First-principles data

crystal, case, theory, remark, quadrupole coupling C_Q of ²H [MHz], field-gradient asymmetry η
amorphous InGaZnO₄ cooled from the melt at 3 K/ps, "H atom (of a hydroxyl; nearest O at 1.004 and 1.68 Å; its O has Zn at 2.01 Å (which has 4 O), Zn at 2.03 Å (4 O), In at 2.19 Å (6 O)) at interstitial H (charge +1; as a hydroxyl; nearest metals Zn at 2.4 Å, Zn at 2.4 Å, In at 2.6 Å, Zn at 2.7 Å and In at 2.9 Å)", LAK on r2SCAN geometries, "such values missed their lab check, which had only other elements; a learned potential made the glass", 0.182, 0.02